DFT results

Task: estimate the DFT-r2SCAN result for monoclinic AgZn<sub>4</sub>Ga [C2/c].
Answer: field gradient Vzz (Ag) 3.34 ×10²¹ V/m², field gradient's asymmetry (Ag) 0.42, field gradient Vzz (Ga) 5.65 ×10²¹ V/m², field gradient's asymmetry (Ga) 0.03, quadrupole coupling size (Ga) 23.4 MHz and highest NQR line (Ga) 11.7 MHz

Task: estimate the DFT-r2SCAN result for cubic Y<sub>4</sub>MgCu [F-43m].
Answer: field gradient Vzz (Mg) -0.01 ×10²¹ V/m², field gradient Vzz (Cu) 8.15 ×10²¹ V/m², field gradient's asymmetry (Cu) 0.00, quadrupole coupling size (Cu) 43.4 MHz and highest NQR line (Cu) 21.7 MHz

Task: estimate the DFT-r2SCAN result for tetragonal LaCu<sub>2</sub>Sn<sub>2</sub> [I4/mmm].
Answer: field gradient Vzz (La) 2.16 ×10²¹ V/m², field gradient's asymmetry (La) 0.00, quadrupole coupling size (La) 10.8 MHz, highest NQR line (La) 2.30 MHz, field gradient Vzz (Cu) -1.51 ×10²¹ V/m² and field gradient's asymmetry (Cu) 0.00

Q: What does r2SCAN+rVV10 give for VSI [P21/m]?
A: The field gradient Vzz (V) is -4.32 ×10²¹ V/m², the field gradient's asymmetry (V) is 0.31, the quadrupole coupling size (V) is 5.44 MHz, the highest NQR line (V) is 1.15 MHz, the field gradient Vzz (S) is -2.67 ×10²¹ V/m² and the field gradient's asymmetry (S) is 0.11.

Q: What does DFT-r2SCAN give for orthorhombic Ca<sub>3</sub>Mg<sub>2</sub>Al<sub>9</sub> [Immm]?
A: The field gradient Vzz (Mg) is -0.40 ×10²¹ V/m², the field gradient's asymmetry (Mg) is 0.24, the quadrupole coupling size (Mg) is 1.95 MHz and the highest NQR line (Mg) is 0.577 MHz.

Q: What does r2SCAN+rVV10 give for NbTeS4 [P-1]?
A: The field gradient Vzz (Nb) is -8.02 ×10²¹ V/m², the field gradient's asymmetry (Nb) is 0.05, the quadrupole coupling size (Nb) is 62.0 MHz, the highest NQR line (Nb) is 10.3 MHz, the field gradient Vzz (Te) is -80.2 ×10²¹ V/m² and the field gradient's asymmetry (Te) is 0.10.

Q: What does DFT-r2SCAN give for monoclinic PaTcO<sub>5</sub> [C2/c]?
A: The field gradient Vzz (Tc) is -1.86 ×10²¹ V/m², the field gradient's asymmetry (Tc) is 0.89, the quadrupole coupling size (Tc) is 5.82 MHz and the highest NQR line (Tc) is 0.904 MHz.

Q: What does DFT-r2SCAN give for monoclinic BaSrMgSi<sub>2</sub>O<sub>7</sub> [P2<sub>1</sub>]?
A: The field gradient Vzz (Ba) is -11.2 ×10²¹ V/m², the field gradient's asymmetry (Ba) is 0.41, the quadrupole coupling size (Ba) is 64.1 MHz, the highest NQR line (Ba) is 32.9 MHz, the field gradient Vzz (Sr) is -3.76 ×10²¹ V/m² and the field gradient's asymmetry (Sr) is 0.51.

Q: What does DFT-r2SCAN give for tetragonal Sc<sub>4</sub>MgRu [P4/mmm]?
A: The field gradient Vzz (Mg) is -0.78 ×10²¹ V/m², the field gradient's asymmetry (Mg) is 0.00, the quadrupole coupling size (Mg) is 3.77 MHz, the highest NQR line (Mg) is 1.13 MHz, the field gradient Vzz (Ru) is 2.30 ×10²¹ V/m² and the field gradient's asymmetry (Ru) is 0.00.

Q: What does r2SCAN+U+rVV10 give for monoclinic RbTlCuCl<sub>4</sub> [P2<sub>1</sub>/m]?
A: The field gradient Vzz (Cu) is -16.7 ×10²¹ V/m², the field gradient's asymmetry (Cu) is 0.73, the quadrupole coupling size (Cu) is 89.0 MHz and the highest NQR line (Cu) is 48.3 MHz.

Q: What does DFT-r2SCAN give for orthorhombic Co<sub>6</sub>Ge<sub>2</sub>B [Amm2]?
A: The field gradient Vzz (Ge) is 8.38 ×10²¹ V/m², the field gradient's asymmetry (Ge) is 0.43, the quadrupole coupling size (Ge) is 39.7 MHz, the highest NQR line (Ge) is 6.52 MHz, the field gradient Vzz (B) is -0.24 ×10²¹ V/m² and the field gradient's asymmetry (B) is 0.68.

Task: estimate the DFT-r2SCAN result for NiRhGa2 [P4/mmm].
Answer: field gradient Vzz (Ni) -1.09 ×10²¹ V/m², field gradient's asymmetry (Ni) 0.00, quadrupole coupling size (Ni) 4.25 MHz, highest NQR line (Ni) 2.13 MHz, field gradient Vzz (Rh) 1.74 ×10²¹ V/m² and field gradient's asymmetry (Rh) 0.00